[harmonic transition-state theory on r2SCAN+rVV10//rev-vdW-DF2] the reaction MoF6* + Al* → MoF5* + AlF* on Mo(110) (remark: the same calculation in rev-vdW-DF2 missed its lab check on barriers; the barrier may be too low, as DFT didn't follow the whole path): log10 of the reverse reaction rate per site in s⁻¹ at unit coverages and 300 °C = -11.7